1. Ge(100)-(2×1):H with one H per dimer atom, etch step (*Ge)GeCl3 → *GeCl + GeCl2(g) (GeCl2 leaving; once the site has reacted with 2 HCl), 1.28 nm² slab model: r2SCAN+rVV10 (remark: may include the relief of strain in an etched pit) zero-point contribution to the reaction energy, to separated products -0.04 eV